Simulation summary

When polar orthorhombic ZrO2 (space group Pca2₁) ((111) film at +2% biaxial strain, uniform polarization reversal through the tetragonal structure) is calculated with r2SCAN+rVV10 (remark: not checked against measurements), the switching barrier is 29.3 meV per formula unit, the spontaneous polarization (half the charge switched along c) is 47.6 μC/cm² and the spontaneous polarization (normal to the film) is 27.2 μC/cm².

We ran DFT-r2SCAN on Pca21-phase ZrO2 containing Ce on 12.5% of the cation sites, the dopants grouped on adjacent sites (stress-free, Zr28Ce4O64 cell, uniform polarization reversal with the polar and spacer layers swapping roles) (remark: not checked against measurements) and found that its switching barrier is 22.1 meV per formula unit, its energy of the reversed state relative to the start, with the dopants left in place is 7.3 meV per formula unit and its spontaneous polarization (half the charge switched along c) is 43.9 μC/cm².

When wurtzite AlN containing 8.33 at.% boron relative to total cations ((0001) film at -3% biaxial strain, one quasi-random Al44B4N48 cell, uniform polarization reversal through the layered hexagonal structure) is calculated with HSE06 on r2SCAN+rVV10 geometries (remark: not checked against measurements), the switching barrier is 582.2 meV per formula unit.

We ran DFT-r2SCAN on HfO2 (polar orthorhombic, Pca2_1) with Zr on 75% of cation sites, dopants filling adjacent cation planes in turn, the planes perpendicular to the orthorhombic c axis of the polar phase (stress-free, Zr24Hf8O64 cell, uniform polarization reversal with the polar and spacer layers swapping roles) (remark: not checked against measurements; another path to the same state is lower) and found that its switching barrier is 72.9 meV per formula unit.

When the polar Pca2₁ phase of Hf0.5Zr0.5O2 with 6.25 cat.% Al and compensating vacancies on 1.56% of O sites ((001) film at +2% biaxial strain, one quasi-random Hf15Zr15Al2O63 cell, uniform polarization reversal through the tetragonal structure) is calculated with DFT (LDA) (remark: not checked against measurements; the tetragonal structure is distorted), the switching barrier is 39.3 meV per formula unit, the energy of the reversed state relative to the start, with the dopants left in place is 32.0 meV per formula unit and the spontaneous polarization (half the charge switched along c) is 40.7 μC/cm².

We ran DFT (LDA) on polar orthorhombic (Pca21) ZrO2 with Sc on 6.25% of the cation sites and compensating vacancies on 1.56% of the O sites ((111) film at +3% biaxial strain, one quasi-random Zr30Sc2O63 cell, uniform polarization reversal through the tetragonal structure) (remark: not checked against measurements; the polar phase is strongly distorted; probably an upper bound; the tetragonal structure is distorted) and found that its switching barrier is 19.3 meV per formula unit.

We ran DFT (LDA) on wurtzite GaN containing 16.7 at.% scandium relative to total cations ((0001) film at -2% biaxial strain, one quasi-random Ga40Sc8N48 cell, uniform polarization reversal through the layered hexagonal structure) (remark: not checked against measurements) and found that its switching barrier is 565.8 meV per formula unit and its energy of the reversed state relative to the start, with the dopants left in place is 0.5 meV per formula unit.

When the polar Pca2₁ phase of Hf0.5Zr0.5O2 with 6.25 cat.% Ga and compensating vacancies on 1.56% of O sites ((111) film at +1% biaxial strain, one quasi-random Hf15Zr15Ga2O63 cell, lowest unconstrained path found for polarization reversal in 32 formula units) is calculated with HSE06 on r2SCAN+rVV10 geometries (remark: not checked against measurements), the switching barrier is 27.4 meV per formula unit.

When polar orthorhombic (Pca21) Hf0.5Zr0.5O2 with Sc on 6.25% of the cation sites and Ta on 6.25% of the cation sites (stress-free, one quasi-random Hf14Zr14Sc2Ta2O64 cell, uniform polarization reversal through the tetragonal structure) is calculated with DFT (LDA) (remark: not checked against measurements), the switching barrier is 59.2 meV per formula unit, the energy of the reversed state relative to the start, with the dopants left in place is -1.2 meV per formula unit and the spontaneous polarization (half the charge switched along c) is 57.1 μC/cm².

We ran r2SCAN+rVV10 on wurtzite GaN with Zn on 2.08% of the cation sites and O on 2.08% of the anion sites (stress-free, one quasi-random Ga47ZnN47O cell, lowest unconstrained path found for polarization reversal in 48 formula units) (remark: not checked against measurements) and found that its switching barrier is 119.7 meV per formula unit.

We ran r2SCAN+rVV10 on the polar Pca2₁ phase of ZrO2 with 3.12 cat.% Ca and compensating vacancies on 1.56% of O sites ((001) film at 0% biaxial strain, one quasi-random Zr31CaO63 cell, uniform polarization reversal with oxygen crossing the cation planes, through Pbcm) (remark: not checked against measurements) and found that its switching barrier is 134.0 meV per formula unit, its energy of the reversed state relative to the start, with the dopants left in place is -0.1 meV per formula unit and its spontaneous polarization (half the charge switched along c) is 65.3 μC/cm².

We ran HSE06 on r2SCAN+rVV10 geometries on wurtzite AlN with B on 4.17% of the cation sites ((0001) film at +2% biaxial strain, one quasi-random Al46B2N48 cell, uniform polarization reversal through the layered hexagonal structure) (remark: not checked against measurements) and found that its switching barrier is 291.9 meV per formula unit.